Calculated properties

Compound & System & Functional & Remark & Log10 of the equilibrium fractional coverage by the intact molecule, ignoring reactions (250 °C) \\
\hline
amorphous SiO2 surface with an OH density of 4.1 nm⁻² & bis(tert-butylimido)bis(dimethylamido)molybdenum adsorbed on a full inhibitor layer of butylphosphonic acid (bound by BuPO3H2 + OH* → PC4H10O3* + H2O; 3.4 per nm²), 1.45 nm² cell, gas at 10 Pa & transition-state theory on optB88-vdW//r²SCAN+rVV10 & not checked against measurements; one patch of a glass that a learned potential made; the slab has a lower form; with estimated vibrations & -3.6 \\